r2SCAN predicts that the yttrium iron boride YFe4B4 [P4_2/n, No. 86] has a density of 6.24 g/cm^3, a ΔE vs. competing phases of 40 meV per atom, an atomisation energy per atom of 5.63 eV per atom and a total DOS at the Fermi energy of 0.39 per eV per atom.

optB86b-vdW predicts that trigonal GeSb4Te7 has a density of 6.35 g/cm^3 and a ΔE vs. competing phases of 1 meV per atom. In the lab, it shows a density of 6.503 g/cm³ (trigonal, calculated from lattice parameters).

PBE gives the cesium titanium bromide Cs2TiBr6 [Fm-3m, No. 225] a density of 3.87 g/cm^3, a ΔE vs. competing phases of -51 meV per atom and an atomisation energy per atom of 3.21 eV per atom.

r2SCAN gives LuUO4 [I41/amd] a density of 10.71 g/cm^3, a ΔE vs. competing phases of 11 meV per atom and an atomisation energy per atom of 7.25 eV per atom.

r2SCAN gives intermetallic GdAg4In [F-43m, No. 216] a density of 9.65 g/cm^3, a ΔE vs. competing phases of 8 meV per atom, an atomisation energy per atom of 3.23 eV per atom and a total DOS at the Fermi energy of 0.05 per eV per atom.

r2SCAN predicts that Na2NiPdF6 [R3] has a density of 4.29 g/cm^3, a ΔE vs. competing phases of 18 meV per atom and an atomisation energy per atom of 3.92 eV per atom.

r2SCAN gives B7C10N3 [P-4m2] a density of 3.24 g/cm^3, a ΔE vs. competing phases of 232 meV per atom, an atomisation energy per atom of 6.91 eV per atom and a total DOS at the Fermi energy of 0.10 per eV per atom.

r2SCAN gives the europium osmium boride EuOsB4 [Cmmm, No. 65] a density of 10.15 g/cm^3, a ΔE vs. competing phases of 56 meV per atom, an atomisation energy per atom of 6.29 eV per atom and a total DOS at the Fermi energy of 0.39 per eV per atom.

r2SCAN gives Li3(CN2)(N3) [Cm] a density of 1.62 g/cm^3, a ΔE vs. competing phases of 57 meV per atom and an atomisation energy per atom of 4.49 eV per atom.

r2SCAN predicts that the scandium rhodium boride ScRh3B [P6_3/mmc, No. 194] has a density of 8.88 g/cm^3, a ΔE vs. competing phases of 35 meV per atom, an atomisation energy per atom of 6.07 eV per atom and a total DOS at the Fermi energy of 0.70 per eV per atom.

PBE predicts that the potassium gold telluride KAuTe [P-6m2, No. 187] has a density of 6.09 g/cm^3, a ΔE vs. competing phases of 5 meV per atom, an atomisation energy per atom of 2.79 eV per atom and a total DOS at the Fermi energy of 0.042 per eV per atom.

r²SCAN+rVV10 gives the lead aluminum oxide PbAl2O4 [Ama2, No. 40] a density of 5.55 g/cm^3, a ΔE vs. competing phases of 40 meV per atom and an atomisation energy per atom of 5.87 eV per atom. As measured, PbAl2O4 (P21) has a density of 5640 kg/m³.

r2SCAN gives AgSrSeF [P4/nmm, No. 129] a density of 6.04 g/cm^3 and an atomisation energy per atom of 4.28 eV per atom.

PBE gives Heusler Ru2TaAl [Fm-3m] a density of 11.52 g/cm^3, a ΔE vs. competing phases of -253 meV per atom, an atomisation energy per atom of 7.00 eV per atom and a total DOS at the Fermi energy of 0.03 per eV per atom.

r²SCAN+rVV10 predicts that Cs3HSe2O8 [C2/m] has a density of 4.33 g/cm^3, a ΔE vs. competing phases of -6 meV per atom and an atomisation energy per atom of 3.79 eV per atom.

r2SCAN predicts that the potassium bismuth fluoride KBiF4 [P2_1, No. 4] has a density of 5.76 g/cm^3 and an atomisation energy per atom of 3.88 eV per atom.

r²SCAN+U gives the rubidium nickel vanadium chloride Rb2NiVCl6 [Fm-3m, No. 225] a density of 3.39 g/cm^3 and a ΔE vs. competing phases of 54 meV per atom.

PBE gives the lanthanum copper aluminum oxide La2CuAlO5 [P-6m2, No. 187] a density of 5.23 g/cm^3, a ΔE vs. competing phases of 129 meV per atom and an atomisation energy per atom of 6.17 eV per atom.

PBE predicts that Li4As2O7 [C2, No. 5] has a density of 2.76 g/cm^3 and an atomisation energy per atom of 4.40 eV per atom.

r²SCAN+rVV10 gives the sodium silver iodide Na2AgI4 [P-1, No. 2] a density of 4.74 g/cm^3, a ΔE vs. competing phases of 11 meV per atom and an atomisation energy per atom of 2.51 eV per atom.

r2SCAN predicts that the lanthanum platinum arsenide La2PtAs2 [P6_3/mmc, No. 194] has a density of 8.13 g/cm^3, a ΔE vs. competing phases of 7 meV per atom, an atomisation energy per atom of 5.47 eV per atom and a total DOS at the Fermi energy of 0.13 per eV per atom.

r2SCAN predicts that the thallium iron sulfide TlFe4S5 [C2/m, No. 12] has a density of 4.03 g/cm^3, a ΔE vs. competing phases of -3 meV per atom and an atomisation energy per atom of 4.13 eV per atom.

r²SCAN+rVV10 predicts that AgCoCl3 [C2221] has a density of 3.69 g/cm^3 and an atomisation energy per atom of 3.26 eV per atom.

r2SCAN predicts that the thallium aluminum fluoride TlAlF4 [Cmc2_1, No. 36] has a density of 5.62 g/cm^3, a ΔE vs. competing phases of 56 meV per atom and an atomisation energy per atom of 4.74 eV per atom. When TlAlF4 (phase not stated) is measured, the density is 6.1 g/cm³.

r²SCAN+rVV10 gives K2H4Si3B2O12 [Fdd2, No. 43] a density of 2.52 g/cm^3, a ΔE vs. competing phases of 33 meV per atom and an atomisation energy per atom of 5.50 eV per atom.

r2SCAN gives the rubidium mercury chloride RbHgCl3 [R-3c, No. 167] a density of 3.44 g/cm^3, a ΔE vs. competing phases of 89 meV per atom and an atomisation energy per atom of 2.35 eV per atom.

r²SCAN+rVV10 predicts that the iron tantalum selenide FeTa2Se6 [P6_3/mcm, No. 193] has a density of 7.73 g/cm^3, a ΔE vs. competing phases of 26 meV per atom and an atomisation energy per atom of 4.91 eV per atom.

r2SCAN gives Fe3Ni [Fm-3m] a density of 8.10 g/cm^3, a ΔE vs. competing phases of 27 meV per atom, an atomisation energy per atom of 4.70 eV per atom and a total DOS at the Fermi energy of 0.69 per eV per atom.

r²SCAN+rVV10 predicts that GeAs4Te4 [P-3m1, No. 164] has a density of 6.34 g/cm^3, a ΔE vs. competing phases of 59 meV per atom, an atomisation energy per atom of 2.89 eV per atom and a total DOS at the Fermi energy of 0.06 per eV per atom.

PBE predicts that the iron tantalum oxide FeTa3O6 [P6_3/mcm, No. 193] has a density of 9.63 g/cm^3, a ΔE vs. competing phases of 327 meV per atom, an atomisation energy per atom of 6.90 eV per atom and a total DOS at the Fermi energy of 0.60 per eV per atom.

r²SCAN+rVV10 predicts that TiSi2S4Cl3 [Imma, No. 74] has a density of 2.25 g/cm^3 and an atomisation energy per atom of 4.30 eV per atom.

r²SCAN+rVV10 gives the cadmium indium sulfide Cd2In2S5 [R3m, No. 160] (spin polarization neglected) a density of 4.73 g/cm^3 and an atomisation energy per atom of 3.31 eV per atom.